* Au (gold) (space group R3̄m, no. 166): DFT-LDA (remark: doubtful: it includes the strain energy of another functional's geometry) ΔE vs. FCC 0.55 meV per atom